MnFePd3Ni3 (Pmm2), uniaxially strained by +1.6% along [001] | PET-OMat-S (machine-learned potential) | atomic volume: 13 Å³ per atom